DFT results

| formula | symmetry | case | method | E_f [eV/atom] | experiment |
|---|---|---|---|---|---|
| beta-gallium(II) sulfide | P6₃/mmc | - | r2SCAN+D4 | -0.8 | formation enthalpy -209.2 kJ/mol (hexagonal, 298 K) |
| hexagonal CeHfCo₆B₄ | P6/mmm | treated as non-magnetic | DFT (r2SCAN) | -0.4 | - |
| rhombohedral KSnP | R3m | - | r2SCAN+rVV10 | -0.5 | - |
| orthorhombic K₂Cr₃As₃ | Amm2 | treated as non-magnetic | DFT (r2SCAN) | -0.3 | - |